DFT results

rev-vdW-DF2 run on Pb₂SeCTe₅ [P3m1] (remark: doubtful: the result may have an error that comes from the set-up or the analysis) finished: average distance from the Pb site to its first coordination shell = 3.187 Å